Ga₅MoSc₂ (space group No. 107), neutral Mo vacancy defect, 32-atom cell, from the pure elements by hybrid DFT (HSE06) (remark: doubtful: it includes the strain energy of another functional's geometry) → formation enthalpy 1.00 eV
HfPt3Pd4 (space group Immm) by DFT (PBEsol) → bulk modulus K 226 GPa
C14 Laves phase ScTc₂ by DFT-LDA → DOS within ~0.4 eV of EF 0.941 states/eV per atom
PtSe₄Zr (space group No. 12) by PET-MAD-S 1.6+D3(BJ) (machine-learned potential) (remark: without LO-TO splitting) → highest phonon wavenumber at q = 0 (without LO–TO splitting) 250 cm⁻¹
CoSn₂ (101) (space group No. 140), 4.1 Å film by DFT (PBEsol) → E_surf 0.99 J m⁻²
O₆Ta₂W (001) (space group No. 136), 8.5 Å film by hybrid DFT (HSE06) → vacuum work function 3.00 eV
B₄Mn₂Mo (100) (space group No. 71), 4.5 Å film by DFT (PBEsol) → DOS within ~0.2 eV of EF 0.574 states/eV per atom, spin polarization near the Fermi level 25.82 %, highest spin magnetic moment among all atomic sites 2.478 μ_B
AlAsS₄ (space group No. 82) by PET-OMat-S (machine-learned potential) → volume 25.5 Å3/atom